First-principles data

PBEsol at r2SCAN's lattice gives S on As's site next to Zn on Ga's site in CuAu-I ordered InGaAs2 (P-4m2) (In and Ga in alternate (001) planes (the real alloy is mostly random), charge 0, Cs symmetry) a bond length S-Ga (at the defect, 64-site cell, one k-point) of 2.462 Å.